When Ag2KF4 (No. 15) is calculated with r²SCAN, the maximum spin moment within an atomic sphere is 0.49 μ_B and the min E(other magnetic orders) − min E(altermagnetic orders) is -11 meV per magnetic atom.
We ran r²SCAN+rVV10 on Mo2CrTe4Se2 (No. 160) and found that its maximum spin moment within an atomic sphere is 2.45 μ_B.
We ran r²SCAN on FeVSi (No. 38) and found that its maximum spin moment within an atomic sphere is 2.10 μ_B.
We ran r²SCAN on double perovskite IrLa2LiO6 and found that its maximum spin moment within an atomic sphere is 0.80 μ_B and its min E(other magnetic orders) − min E(altermagnetic orders) is -21 meV per magnetic atom.
We ran r²SCAN+rVV10 on RbCmS2 (No. 194) and found that its maximum spin moment within an atomic sphere is 6.70 μ_B and its min E(other magnetic orders) − min E(altermagnetic orders) is -10 meV per magnetic atom.
We ran r²SCAN on Zn4Pd5Mn (No. 123) and found that its maximum spin moment within an atomic sphere is 4.15 μ_B.
When VPd3Te8 (No. 12) is calculated with r²SCAN+rVV10, the maximum spin moment within an atomic sphere is 2.01 μ_B.
When Ti6FeGe2 (P-62m) is calculated with r²SCAN, the maximum spin moment within an atomic sphere is 0.51 μ_B.